Simulation summary

Ti6CuZn5 in Cmmm
functional: r²SCAN
magnetic moment: 0.00 μB per atom

YVSi in P4/nmm, tetragonal
functional: r²SCAN
remark: metallic, and in good metals electrons carry most of the heat
bulk over shear modulus: 1.71
longitudinal sound speed: 6.08 km/s
transverse sound speed: 3.49 km/s
mean sound speed: 3.87 km/s
Debye temperature: 432 K
minimum lattice thermal conductivity: 1.0 W/(m K)

Li2TlScCl6 in R-3, rhombohedral
functional: r2SCAN+rVV10
mean Bader basin volume (Li): 3.6 Å³
mean Bader basin volume (Tl): 33.1 Å³
mean Bader basin volume (Sc): 9.5 Å³
mean Bader basin volume (Cl): 31.1 Å³

K3Ce2ScSe6 in C2/m
functional: r2SCAN+rVV10 shifted to the HSE06 gap
refractive index at long wavelengths: 2.10
electronic permittivity: 4.42
refractive index at 589 nm: 2.17
birefringence at long wavelengths: 0.114
birefringence at 589 nm: 0.135
Abbe number: 21

TlNbV2O8 in Pnma, orthorhombic
functional: r²SCAN
computed band gap: 2.82 eV

Ra2GaGeN in P21/m
functional: r2SCAN+rVV10
electrons per atom (filled shells, Ga 4s): 1.1
band centre from the valence band top (filled shells, Ga 4s): -6.65 eV
electrons per atom (filled shells, Ga 4p): 1.8
band centre from the valence band top (filled shells, Ga 4p): -3.13 eV
electrons per atom (filled shells, Ge 4s): 1.5
band centre from the valence band top (filled shells, Ge 4s): -7.57 eV

GeIBr in P3m1
functional: r2SCAN+rVV10
nearest neighbours (Ge–Br): 2.84 Å
nearest neighbours (Ge–I): 2.98 Å

Mg2In in Pmmn, orthorhombic
functional: r²SCAN
reflectance (450 nm): 83 %
reflectance (550 nm): 83 %
reflectance (633 nm): 81 %
reflectance (650 nm): 80 %